DFT results

According to r²SCAN+rVV10, BaCuSe₂ (space group No. 14) has a shear modulus of 21 GPa and a Young's modulus of 56 GPa.
At the r²SCAN+rVV10 level, MgCuAl₃ (space group No. 62) shows a magnetic moment of 0.00 μB/atom.